DFT results

With rev-vdW-DF2, we obtain for Ir on IrSi(011) (b < a < c), Si-terminated and precovered with 15.3 Si adatoms/nm² (surface cell area 1.57 nm²) (remark: the surface itself rearranges; an adsorbed state may be short-lived; the layer is metastable) a nearest surface Si distance from adsorbate Ir of 2.33 Å.